DFT results

Within r2SCAN+rVV10, La$_{12}$Sn$_5$S$_{28}$ (space group P1) is found to have a bulk modulus K of 60 GPa.